First-principles data

Crystal & Symmetry & Theory & Distance between the nearest tantalum and cobalt atoms [Å] & Distance between the nearest hafnium and cobalt atoms [Å] \\
\hline
Hf2TaCo2 & Immm & r2SCAN & 2.40 & 2.80 \\